Simulation summary

1. Si³⁺–O–Si⁴⁺ pathway for Si migration in model A of the Si(110)–SiO$_2$ interface (across 1, θ(Si–O–Si) = 125°, strain ε = -0.1%): PET-MAD (a learned potential) formation energy with respect to the atom in crystalline silicon 3.13 eV, reaction energy ΔE for the diffusion step 0.262 eV, migration barrier 0.416 eV